Simulation summary

| formula | case | functional | remark | result |
|---|---|---|---|---|
| chlorinated (-111) surface of monoclinic HfO2 with terminal and bridging Cl coverages of 2.3 and 6.9 nm⁻², respectively | reaction Cl* + RuO4 → RuO4Cl* (bound by one of its O in the place of that Cl), 1.31 nm² surface unit cell, gas-phase pressure of 10 Pa | transition-state theory on r²SCAN+rVV10 | this method missed its lab check on sticking probabilities; includes the strain of a crowded layer | kB T² d ln k/dT for the reaction from the adsorbed state at 250 °C 1.13 eV; log10 of the prefactor of the reaction from the adsorbed state in s⁻¹ at 250 °C 11.0; log10 k_fwd (k_fwd in s⁻¹, adsorbed reactant) at 250 °C 0.1; log10 kr (reverse reaction, kr in s⁻¹) at 250 °C 10.4; log10(forward TOF / s⁻¹) at 250 °C, without the back reaction -8.2 |
| clean ruthenium (0001) surface | reaction Hf(MeCp)2Me2 → HfC7H10* + C6H7* + CH3* (in which further bonds part too; Hf(MeCp)2Me2 = dimethylbis(methylcyclopentadienyl)hafnium), 1.57 nm² surface unit cell, gas-phase pressure of 10 Pa | transition-state theory on r²SCAN+rVV10 | this method missed its lab check on sticking probabilities; a higher saddle may lie on the way; a lower path may exist; other bonds change too; the adsorbed molecule has a nearly broken bond; the saddle may be that of another motion | kB T² d ln k/dT for the reaction from the adsorbed state at 250 °C 0.11 eV; log10 of the prefactor of the reaction from the adsorbed state in s⁻¹ at 250 °C 13.1; log10 k_fwd (k_fwd in s⁻¹, adsorbed reactant) at 250 °C 12.0 |